First-principles data

Compound & Theory & Remark & Result \\
\hline
isolated Ru adatom on Cu(111) under 3% biaxial tensile strain & transition-state theory on RPBE with r²SCAN+rVV10's prefactor & not checked against measurements; only a scale, as the barrier is under 3 kT & Γ_hop per path in the easiest direction at 25 °C 1e+12 s⁻¹; Γ_hop per path in the easiest direction at 100 °C 1.2e+12 s⁻¹; Γ_hop per path in the easiest direction at 250 °C 1.3e+12 s⁻¹; Γ_hop per path in the easiest direction at 400 °C 1.4e+12 s⁻¹ \\
a single Cu adatom on one layer of pseudomorphic Pd on Mo(110) & transition-state theory on PBEsol with r²SCAN+rVV10's prefactor & not checked against measurements; the added element's arrangement is assumed & Γ_hop per path in the easiest direction at 25 °C 6.4e+06 s⁻¹; Γ_hop per path in the easiest direction at 100 °C 8.4e+07 s⁻¹; Γ_hop per path in the easiest direction at 250 °C 1.6e+09 s⁻¹; Γ_hop per path in the easiest direction at 400 °C 8e+09 s⁻¹ \\
a single Cu adatom on bare InAs(110) & transition-state theory on r²SCAN+rVV10 & this method missed its lab check on barriers; the adatom is metastable, as it's lower once it enters or rearranges the surface; a lower route may have been missed; the prefactor is assumed, and may be tenfold off & Γ_hop per path in the easiest direction at 25 °C 1.9e+06 s⁻¹; Γ_hop per path in the easiest direction at 100 °C 3e+07 s⁻¹; Γ_hop per path in the easiest direction at 250 °C 7e+08 s⁻¹; Γ_hop per path in the easiest direction at 400 °C 4e+09 s⁻¹ \\
single O adatom on monolayer WSe₂ & transition-state theory on rev-vdW-DF2 with r²SCAN+rVV10's prefactor & the same calculation in r2SCAN+rVV10 missed its lab check on barriers; the saddle lies beneath the surface & Γ_hop per path in the easiest direction at 25 °C 7.5e-24 s⁻¹; Γ_hop per path in the easiest direction at 100 °C 1.5e-16 s⁻¹; Γ_hop per path in the easiest direction at 250 °C 3.2e-08 s⁻¹; Γ_hop per path in the easiest direction at 400 °C 0.0014 s⁻¹ \\
W monomer on Ta(110) & transition-state theory on RPBE with r²SCAN+rVV10's prefactor & the same calculation in r2SCAN+rVV10 missed its lab check on barriers & Γ_hop per path in the easiest direction at 25 °C 0.25 s⁻¹; Γ_hop per path in the easiest direction at 100 °C 100 s⁻¹; Γ_hop per path in the easiest direction at 250 °C 93000 s⁻¹; Γ_hop per path in the easiest direction at 400 °C 4.1e+06 s⁻¹ \\
isolated Ag atom on pristine Pnma-NiSi(010) (b < a, c) & transition-state theory on RPBE with r²SCAN+rVV10's prefactor & the same calculation in r2SCAN+rVV10 missed its lab check on barriers; the thin slab distorts; the surface is metastable, as it has a lower form & Γ_hop per path in the easiest direction at 25 °C 1e+10 s⁻¹; Γ_hop per path in the easiest direction at 100 °C 2.9e+10 s⁻¹ \\
one adsorbed V atom on an Co(0001) substrate & transition-state theory on r²SCAN+rVV10 with RPBE's prefactor & this method missed its lab check on barriers; functionals disagree on its spin; only a scale, as the barrier is under 3 kT & Γ_hop per path in the easiest direction at 250 °C 2.6e+11 s⁻¹; Γ_hop per path in the easiest direction at 400 °C 4.6e+11 s⁻¹ \\
single fluorine atom on the clean, distorted (100) face of cubic TaN & transition-state theory on rev-vdW-DF2 & the same calculation in r2SCAN+rVV10 missed its lab check on barriers; a soft, vacancy-free slab, unlike the real crystal & Γ_hop per path in the easiest direction at 25 °C 0.0048 s⁻¹; Γ_hop per path in the easiest direction at 100 °C 4.8 s⁻¹; Γ_hop per path in the easiest direction at 250 °C 13000 s⁻¹; Γ_hop per path in the easiest direction at 400 °C 1e+06 s⁻¹ \\
a single Al adatom on Si(100)-(2×1), with one H on each dimer atom & transition-state theory on r²SCAN+rVV10 & this method missed its lab check on barriers; may depend on the cell and k-mesh & Γ_hop per path in the easiest direction at 25 °C 9.1e+10 s⁻¹ \\
single Mo atom adsorbed on Ru(0001) with 1/4 of the top-layer Ru atoms replaced by Mo & transition-state theory on PBEsol with r²SCAN+rVV10's prefactor & not checked against measurements; the added element's arrangement is assumed & Γ_hop per path in the easiest direction at 25 °C 0.00010 s⁻¹; Γ_hop per path in the easiest direction at 100 °C 0.22 s⁻¹; Γ_hop per path in the easiest direction at 250 °C 1400 s⁻¹; Γ_hop per path in the easiest direction at 400 °C 170000 s⁻¹ \\
single Au adatom on a monolayer of Au adopting the in-plane lattice of W(110) & transition-state theory on PBEsol with r²SCAN+rVV10's prefactor & not checked against measurements; the added element's arrangement is assumed & Γ_hop per path in the easiest direction at 25 °C 3.2e+06 s⁻¹; Γ_hop per path in the easiest direction at 100 °C 4.1e+07 s⁻¹; Γ_hop per path in the easiest direction at 250 °C 7.4e+08 s⁻¹; Γ_hop per path in the easiest direction at 400 °C 3.7e+09 s⁻¹ \\
Pt/β-Si₃N₄(0001) (single adatom, clean surface) & transition-state theory on HSE06//r²SCAN+rVV10 with r²SCAN+rVV10's prefactor & the same calculation in r2SCAN+rVV10 missed its lab check on barriers; the surface is metastable, as it has a lower form & Γ_hop per path in the easiest direction at 25 °C 1.7e-22 s⁻¹; Γ_hop per path in the easiest direction at 100 °C 1.4e-15 s⁻¹; Γ_hop per path in the easiest direction at 250 °C 1e-07 s⁻¹; Γ_hop per path in the easiest direction at 400 °C 0.0023 s⁻¹ \\